Calculated properties

Formula  System  Functional  Remark  C_Q(¹¹⁵In) [MHz]
amorphous form of In2O3  In atom (bonded to 6 O at 2.11 to 2.37 Å) (the higher in coupling of 2 such), pristine structure from quench run 3  r²SCAN with semicore states  such values missed their lab check, which had only other elements; a learned potential made the glass  127